First-principles data

According to HSE06 on r2SCAN geometries, a Ga atom (bonded to 5 O; 3.29 Å from the defect) at an O vacancy holding one H (charge -1; as H on metal; the missing O was bonded to 1 In and 2 Ga; nearest metals Ga at 1.7 Å, Ga at 1.9 Å, In at 2.2 Å, In at 3.2 Å and Ga at 3.5 Å) in amorphous indium-gallium oxide (1:2 In:Ga) (remark: such values missed their lab check; a learned potential made the glass; the structure isn't a minimum in HSE06; metals trap two of the electrons, and in HSE06 such forms are almost never as stable as charge +1) has a ⁷¹Ga C_Q of 11.1 MHz. At the rev-vdW-DF2//r2SCAN+rVV10 level, RuCp2 adsorbed on 4H-SiC(000-1), with one H on each top C atom (molecular adsorption, coverage 1.02 nm⁻²) (remark: not checked against measurements) shows an adsorption energy, negative when adsorption is favourable of -0.43 eV. According to r2SCAN+rVV10, Ruddlesden-Popper-type Sr5Sn4O13 (zero-stress Cmc2_1 structure, axes as in the ideal tetragonal RP cell, a ≤ b) has a lattice parameter along the a axis of 4.043 Å, a lattice constant b of 4.043 Å, a cell length c of 36.800 Å and a V/Z of 300.79 Å3. At the RPBE//rev-vdW-DF2 level, the reaction SiBr3CH3* → SiBr2CH3* + Br* on Mo/Si-terminated tetragonal MoSi2(110) (remark: not checked against measurements) shows a ΔE_rxn (species adsorbed separately) of -0.49 eV. According to PW6B95-D3(BJ)//ωB97X-D3(BJ), the entrance-channel complex of the gas-phase InF3 + SiCl(CH3)3 → InClF2 + SiF(CH3)3 exchange reaction (singlet state) (remark: not checked against measurements) has a relative enthalpy at 298 K (vs. separated reactants) of -81.9 kJ mol⁻¹. According to transition-state theory on HSE06-D3(BJ)//r2SCAN+rVV10, the reaction Ge-H* + BCl3 → Ge-Cl* + BHCl2 (ligand's swap with surface hydrogen) on Ge(100)-(2×1), with one H on each dimer atom (1.28 nm² cell) (remark: not checked against measurements) has a log10 of the surface reaction rate constant in s⁻¹, starting from the adsorbed state, at 300 °C of 8.6 and a log10 of the surface reaction rate constant in s⁻¹, starting from the adsorbed state, at 400 °C of 9.2. According to harmonic transition-state theory on RPBE//rev-vdW-DF2, SiH2Cl2* → SiHCl2* + H* on Si-terminated IrSi(011) (b < a < c) with 8.9 Cl nm⁻² preadsorbed (in-plane cell area 1.57 nm²) has a log10 of the reactive sticking probability at 300 °C, assuming no blocking by the layer of -24.4. At the LAK on r2SCAN geometries level, a Zn atom (bonded to 4 O at 1.92 to 2.01 Å) in amorphous gallium-zinc oxide (1:1 Ga:Zn) (melt-quench model no. 7, without defects) (remark: such values missed their lab check; a learned potential made the glass) shows a ⁶⁷Zn NMR quadrupolar coupling parameter C_Q of 16.3 MHz. According to RPBE//rev-vdW-DF2, O3 adsorbed on Ru(0001) precovered with 2.0 tmm per nm² (1.02 nm² cell, tmm: trimethylenemethane) (remark: the same calculation in rev-vdW-DF2 missed its lab check on clean surfaces; an adsorbed state may be short-lived; it may split as it lands) has a surface binding energy of the adsorbate, E_b (negative if bound) of -1.91 eV. According to r2SCAN+rVV10, an orthorhombic (Pca2_1) Hf0.5Zr0.5O2(001) ferroelectric capacitor with W(110) electrodes at zero bias (8-cation-layer film, cation-ordered, strained bcc W electrodes matching the film, abrupt single domain, cubic fluorite taken as zero polarization, Ti in place of W in the top electrode's first plane, the top interface at the tail of P) (remark: the same calculation in HSE06 missed its lab check) has an electron barrier height for polarization directed away from the interface of 1.16 eV, an n-type Schottky barrier with polarisation pointing towards the interface of 2.05 eV, a hole barrier Φ_h at the interface with negative bound polarization charge of 3.47 eV and a p-type SBH (polarization into the interface) of 2.58 eV. According to ωB97M-V//ωB97X-D3(BJ), the gas-phase dissociation YCl3(PMe3)⁺ → YCl2(PMe3) + Cl⁺ (remark: not checked against measurements) has an E_diss at 0 K of 10.16 eV. According to r2SCAN on HSE06 geometries, an Os atom occupying a Mg lattice site in periclase (magnesium oxide) (charge +1, spin 1/2, about D4h symmetry, nucleus: O with 6 Mg at 2.07 to 2.11 Å, 4.69 Å from the atom with the most spin, mean of 8 alike) (remark: in a test radical the isotropic part was over 25% off the all-electron value) has an isotropic hyperfine interaction with the oxygen-17 nucleus of -0.70 MHz and an anisotropic ¹⁷O hyperfine coupling constant b (A∥ = a + 2b) of -0.31 MHz.